DFT results

Sr3Ag4Au4 (#71) | r2SCAN | formation enthalpy: -0.49 eV atom⁻¹
BaY2Ge3O10 (#11) | r2SCAN | formation enthalpy: -2.75 eV atom⁻¹